amorphous InGaZnO4 (a-InGaZnO4), O atom (bonded to 1 In, 1 Ga and 1 Zn at 1.82 to 2.06 Å), defect-free, quenched sample 1 by LAK on r2SCAN geometries (remark: such values missed their lab check; a learned potential made the glass) => ¹⁷O quadrupole coupling C_Q (eQV_zz/h) -4.22 MHz